r²SCAN+SOC run on Y2CuTe (space group Cmcm), (100) surface, 8.1 Å film finished: electronic DOS in a window of about ±0.2 eV centered on the Fermi energy = 0.917 states/eV per atom
HSE06 run on La₂AsTe (112̄0) surface (space group R3̄m, rhombohedral), 11.0 Å slab finished: electronic DOS in a window of about ±0.2 eV centered on the Fermi energy = 0.352 states/eV per atom
r²SCAN+D3(BJ)-ATM run on ScAu₂Zn (110) surface (space group Fm3̄m, cubic), 9.2 Å slab (remark: doubtful) finished: electronic DOS in a window of about ±0.2 eV centered on the Fermi energy = 0.515 states/eV per atom
v2-sregTM run on Nb2MoSe6 (space group C2/m), sheet, 1 layer finished: electronic DOS in a window of about ±0.2 eV centered on the Fermi energy = 0.339 states/eV per atom